Within DFT-PBE, Mn substituting for W (site 1 of 3) in W3Mo5N8 (Cm) (1 in 6) (remark: doubtful) is found to have a cell length a of 9.931 Å, a lattice parameter b of 5.719 Å, a c of 5.666 Å, an average nearest-neighbor distance at the 6-coordinate dopant site of 2.139 Å and a relative variation of the volume per atom of -1.200 %.

Within rev-vdW-DF2, hexagonal TaMoC2 (P-6m2, no. 187) is found to have a mean density of states in a window of roughly ±0.4 eV centred on EF of 0.518 states/eV per atom.

Within DFT-PBEsol, a (11-20) slab of rhombohedral NiAl3 (nickel trialuminide) (R-3m, no. 166) (4.2 Å film) is found to have a γ_surf of 1.49 J/m^2.

Neutral antisite chromium on the molybdenum sublattice (Cr_{Mo}) in orthorhombic MoCr2Si6 (C222, no. 21) (36-atom cell) was studied in DFT-PBEsol, where its average nearest-neighbor outward relaxation at the defect site equals -0.041 Å and its max. displacement of host atoms equals 0.048 Å.

The neutral selenium vacancy (V_{Se}) (site 1 of 2) in a sheet of As2Se3 (arsenic triselenide) (30-atom cell) was studied in DFT-PBEsol, where its out-of-plane distance between the outermost atoms equals 3.219 Å, its average nearest-neighbor outward relaxation at the defect site equals -0.272 Å and its max. displacement of host atoms equals 0.878 Å.

Within DFT (LDA), a 2D form of monoclinic GaTaTe4 (P2/m, no. 10) (3 layers) is found to have an electron work function of 5.10 eV.

Within DFT (r2SCAN), hexagonal Mg4AsBr3Cl2 (P-62m, no. 189) (remark: doubtful) is found to have a hole eff. mass (directional harmonic avg.) of 3.022 m_e.

Within PBE+D2, a (001) slab of B20 ruthenium monosilicide (7.0 Å film) (remark: doubtful: it includes the strain energy of another functional's geometry) is found to have a γ_surf of 2.78 J/m^2.